Calculated properties

We ran r²SCAN+rVV10 on a surface O atom (bonded to Si, and to W of the adsorbate; accepting an H bond from O; 0.3 Å above the adsorbate-free surface's top heavy atom) beside reacted W(NtBu)2(NMe2)2 (turned into C12H31N4W (with H from the slab, on O)) on α-quartz SiO2(0001) with 9.7 geminal silanols per nm² (coverage 0.70 per nm²) (remark: other products may be lower) and found that its bond length O-Si is 1.61 Å, its bond length O-W (to the adsorbate) is 2.12 Å and its hydrogen-bond length from H to its acceptor (accepted from O) is 1.79 Å.